- pristine W(110), surface W atom (bonded to 10 W, and to 2 C of the adsorbate; level with the adsorbate-free surface's top heavy atom) beside intact adsorbed hexafluoroacetylacetone (enol), surface concentration Γ = 0.88 nm⁻²: PBEsol ΔSCF on r2SCAN+rVV10 geometries (remark: its lab check passed, but had no case like this) core-level W 4f7/2 binding energy (from the Fermi level, calibrated to one measured line) 31.02 eV, core-level W 4f7/2 binding-energy shift (relative to the substrate's own line) -0.37 eV